DFT results

clean β-Ga2O3(010) surface, surface Ga atom (bonded to 5 O; 1.7 Å below the adsorbate-free surface's top heavy atom) beside the adsorbed product of the step Hf(NMe2)4 → Hf(NMe2)3* + NMe2*, coverage 0.73 per nm² / r2SCAN ΔSCF on r2SCAN+rVV10 geometries (remark: its lab check passed, but had no case like this; the surface is metastable, as it has a lower form; its calibration, in a metal, may not carry over; the product may have lower forms) / core-level Ga 2p3/2 binding energy (from the vacuum level of the adsorbate-free surface, calibrated to one measured line) 1123.70 eV
GaN, Si–Li defect pair (Si_Ga–Li_Ga), charge 0, spin 1/2, about Cs symmetry, nucleus: Si with 4 N at 1.73 to 1.79 Å, part of the defect, 5.13 Å from the atom with the most spin / DFT-HSE06 (remark: the isotropic part lacks core polarization) / principal ²⁹Si hyperfine value (smallest in size) 0.01 MHz / principal ²⁹Si hyperfine value (middle in size) -0.09 MHz / principal ²⁹Si hyperfine value (largest in size) -0.49 MHz
3C-SiC, Mn atom occupying a Si lattice site, neutral, 3 unpaired electrons / DFT-r2SCAN (remark: rough, as its electronic state depends on the k-points; rough, as an atom is too loosely held to be harmonic; sensitive to a small gap between the defect's levels) / stretching force constant between Mn and C (the 3 nearest C) 9.3 eV/Å² / stretching force constant between Mn and C (the 4th nearest C) 8.9 eV/Å²
BN (space group F-43m), Mg on B's site next to a vacancy of B, charge -1, spin 1/2, about C1 symmetry, nucleus: B with 4 N at 1.50 to 1.58 Å, 1.53 Å from the atom with the most spin / DD-PBE0 on HSE06 geometries (remark: the ground state is unsure) / isotropic ¹¹B hyperfine coupling a -16.1 MHz / axial ¹¹B hyperfine coupling b (A∥ = a + 2b) 2.44 MHz / quadrupole coupling eQVzz/h of ¹¹B -0.65 MHz / net spin on the atom (in its Voronoi cell) -0.006 electrons